AuC$_{2}$SbTa$_{4}$ (P$\bar{6}$m2, no. 187) by DFT (r2SCAN) => volume per atom 15.3 Å3/atom
LiNi2 (Imma) by HSE12s (remark: doubtful) => volume per atom 13.2 Å3/atom
InSnCu2 (P-3m1), P-3m1 order with 75% unlike pairs by PET-OMat-S (machine-learned potential) => volume per atom 19.3 Å3/atom
Ni2Au2Sn3 (Amm2) by DFT (LDA) => volume per atom 18.2 Å3/atom
CdMnSe$_{2}$ (Cm, no. 8), +1.6% biaxial strain in the (001) plane by DFT (r2SCAN) => volume per atom 27.5 Å3/atom
As$_{2}$BGa$_{2}$Sb (P3m1, no. 156) by DFT (PBEsol) => volume per atom 21.3 Å3/atom
RbGaHf2O6 (P4/mmm) by PET-MAD-S 1.6 (machine-learned potential) => volume per atom 14.5 Å3/atom
Li2HPS4 (P1) by GAM => volume per atom 19.8 Å3/atom
Ge$_{2}$Pd$_{3}$RuSi$_{2}$ (P4mm, no. 99), -0.75% biaxial strain in the (001) plane by DFT (PBEsol) => volume per atom 14.3 Å3/atom
PZn$_{4}$ (Pm$\bar{3}$m, no. 221) by PET-OMAD-S (machine-learned potential) => volume per atom 19.5 Å3/atom
Li2MgCuF6 (P4/mmm) by r2SCAN+D3(BJ) => volume per atom 11.6 Å3/atom
Al$_{2}$GaZr (I4/mmm, no. 139) by DFT (r2SCAN) => volume per atom 17.4 Å3/atom